Calculated properties

We ran MACE-MPA-0 (machine-learned potential) on a neutral Ba monovacancy (V_Ba) in ordered Ba0.75Sr0.25Au (Im-3m) (32-atom simulation cell, with respect to the elemental phases) and found that its formation enthalpy is 1.42 eV.
When neutral Cu on the Au site (Cu_Au) in ZrAuCu4 (F-43m) (24-atom simulation cell, with respect to the elemental phases) is calculated with r2SCAN-L (remark: doubtful: it includes the strain energy of another functional's geometry), the formation enthalpy is 0.73 eV.
When a neutral N vacancy (3-fold site) in HPN2 (P212121) (32-atom cell, from the pure elements) is calculated with BLYP (remark: doubtful: it includes the strain energy of another functional's geometry), the formation enthalpy is 2.52 eV.
When a neutral Y monovacancy (V_Y) (next to 2 Pd and 2 Se) in Y7Pd2Se2 (Imm2) (33-atom simulation cell, with respect to the elemental phases) is calculated with DFT-PBEsol, the formation enthalpy is 2.53 eV.
We ran DFT (r2SCAN) on neutral Sc on the Pt site (Sc_Pt) in ScHfPt (Pnma) (24-atom simulation cell, with respect to the elemental phases) and found that its formation enthalpy is 5.13 eV.
We ran hybrid DFT (HSE06) on neutral Al on the Ag site (Al_Ag) in VAgAl2 (P4/mmm) (32-atom simulation cell, with respect to the elemental phases) (remark: doubtful: it includes the strain energy of another functional's geometry) and found that its formation enthalpy is 1.06 eV.
When neutral Co on the Au site (Co_Au) in Sc5Co2Au (Fmmm) (32-atom simulation cell, with respect to the elemental phases) is calculated with GAM (remark: doubtful: it includes the strain energy of another functional's geometry), the formation enthalpy is 1.04 eV.
We ran hybrid DFT (HSE06) on neutral Al on the Ir site (Al_Ir) in Ti2IrNiCu2Al2 (P-4m2) (32-atom simulation cell, with respect to the elemental phases) (remark: doubtful: it includes the strain energy of another functional's geometry) and found that its formation enthalpy is 1.93 eV.
We ran hybrid DFT (HSE06) on neutral Ca on the Ir site (Ca_Ir) in CaIr4Zn8 (I4/mmm) (26-atom simulation cell, with respect to the elemental phases) (remark: doubtful: it includes the strain energy of another functional's geometry) and found that its formation enthalpy is 2.49 eV.
We ran DFT (r2SCAN) on a neutral Ca interstitial in LiCaSb (Pnma) (24-atom cell, from the pure elements) (remark: doubtful) and found that its formation enthalpy is 3.36 eV.
When neutral Rh on the Ga site (Rh_Ga) in RhPdZnGa (P4mm) (32-atom simulation cell, with respect to the elemental phases) is calculated with DFT-PBEsol, the formation enthalpy is 1.60 eV.
When a neutral Y monovacancy (V_Y) (next to 2 Pt and 14 Zn) in Y3Pt2Zn9 (C2/m) (28-atom simulation cell, with respect to the elemental phases) is calculated with r2SCAN+SOC, the formation enthalpy is 3.46 eV.
We ran hybrid DFT (HSE06) on neutral Ti on the Zr site (Ti_Zr) in a sheet of Zr2TiSe6 (36-atom simulation cell, with respect to the elemental phases) (remark: doubtful: it includes the strain energy of another functional's geometry) and found that its formation enthalpy is 0.90 eV.
When neutral Se on the Sn site (Se_Sn) in Pb3SnSSe3 (P1) (32-atom simulation cell, with respect to the elemental phases) is calculated with DFT-PBEsol, the formation enthalpy is 2.03 eV.
When a neutral Se interstitial (Se_i) in HfTaSe (P4/nmm) (24-atom simulation cell, with respect to the elemental phases) is calculated with DFT (r2SCAN) (remark: doubtful: it includes the strain energy of another functional's geometry), the formation enthalpy is 2.62 eV.
We ran DFT (LDA) on a neutral Mg interstitial (Mg_i) in MgCu6O8 (Fm-3m) (30-atom simulation cell, with respect to the elemental phases) (remark: doubtful: it includes the strain energy of another functional's geometry) and found that its formation enthalpy is -1.20 eV.